Computed values

Q: What does r2SCAN+U give for BaCrF5 (space group #19)?
A: The bulk modulus B_0 is 49 GPa.

Q: What does r2SCAN+U give for Mg2FeSbO6 (space group #146)?
A: The bulk modulus B_0 is 179 GPa.

Q: What does DFT-r2SCAN give for Sr6CaMg2 (space group C2/m)?
A: The bulk modulus B_0 is 15 GPa.

Q: What does r2SCAN+U give for Tl3Co(NO2)6 (thallium cobaltinitrite) (space group #202)?
A: The bulk modulus B_0 is 27 GPa.

Q: What does DFT-r2SCAN give for LaMgAuZn (space group #216)?
A: The bulk modulus B_0 is 67 GPa.

Task: estimate the DFT-r2SCAN result for MgTiPd2 (space group P4/mmm).
Answer: bulk modulus B_0 107 GPa

Q: What does r2SCAN+U give for Mn5Cr3O16 (space group #8)?
A: The bulk modulus B_0 is 147 GPa.

Task: estimate the r2SCAN+rVV10 result for C9H12INO3 (space group #4).
Answer: bulk modulus B_0 16 GPa

Q: What does DFT-r2SCAN give for Pt2Mo-type MoNi2?
A: The bulk modulus B_0 is 257 GPa.

Task: estimate the DFT-r2SCAN result for RhPtCuZn (space group #216).
Answer: bulk modulus B_0 206 GPa

Task: estimate the DFT-r2SCAN result for SrMg8Ag4 (space group I4/mmm).
Answer: bulk modulus B_0 50 GPa

Task: estimate the DFT-r2SCAN result for Y5Zr3N8 (space group #166).
Answer: bulk modulus B_0 204 GPa

Task: estimate the DFT-r2SCAN result for Bi4Ti3O12 (space group Aea2).
Answer: bulk modulus B_0 77 GPa

Q: What does DFT-r2SCAN give for MoMnAl2 (space group P4mm)?
A: The bulk modulus B_0 is 161 GPa.

Q: What does DFT-r2SCAN give for MoSn2 (space group I4/mcm)?
A: The bulk modulus B_0 is 127 GPa.

Task: estimate the DFT-r2SCAN result for Nb2VSb (space group #40).
Answer: bulk modulus B_0 168 GPa